Compound  System  Theory  Remark  Result
amorphous In-Ga-Zn-O (In:Ga:Zn = 3:1:1)  Ga atom (bonded to 5 O at 1.89 to 2.07 Å), quenched structure 7, no defects  HSE06 on r²SCAN geometries  such values missed their lab check; a learned potential made the glass  ⁷¹Ga quadrupolar coupling constant C_Q -15.4 MHz
dissociation of adsorbed SiHI into adsorbed SiI and H on Mo/Si-terminated tetragonal MoSi2(110)  -  r²SCAN+rVV10//rev-vdW-DF2  the same calculation in rev-vdW-DF2 missed its lab check; only an estimate, as no saddle converged; further bonds break past the saddle  activation energy from the adsorbed reactant 0.04 eV